Calculated properties

crystal, symmetry, system, functional, remark, result
ScSb3S6, P21/m, holes, r2SCAN+SOC, "The undoped crystal's own electrons and holes change the coefficient by 10 μV/K or more up to 10¹⁸ per cm³ at 900 K, and the second set's often at heavier doping and lower temperature too. Those values hang on the gap, and on giving electrons and holes the same relaxation time. r2SCAN usually makes a gap too narrow. HSE06 gives these bands a gap of 1.38 eV", (PF/τ)_max (300 K) 5.2 ×10¹⁰ W/(m K² s); (PF/τ)_max (600 K) 9.9 ×10¹⁰ W/(m K² s); (PF/τ)_max (900 K) 13 ×10¹⁰ W/(m K² s)
MnSi(BO3)2, #148, for T = 300 K, r2SCAN+U, -, median mean free path of heat carriers 33 nm; median velocity of the phonons responsible for heat conduction 4.7 km/s; τ_median of heat-conducting phonons 6.8 ps